First-principles data

We ran r²SCAN+D3(BJ) on WSeTe (C2/m) (C2/m ordering, 55% unlike pairs) and found that its relative energy vs. the C2/m ordering with 65% heteroatomic pairs is -1.924 meV/atom.

When tungsten sulfoselenide (WSeS) (Imm2) is calculated with PET-OMAD-S+D3(BJ) (machine-learned potential), the relative energy vs. the C2/m ordering with 65% heteroatomic pairs is -0.640 meV/atom.